First-principles data

According to r2SCAN meta-GGA, LuCu2O4 [C2/c, #15] (at a temperature of 300 K) has a size of cubic forces relative to harmonic forces in per cent for classical thermal motion of 16, a four-phonon share of heat-carrying phonon scattering in per cent of 3 and a wave-like tunneling share of κL in percent of 2.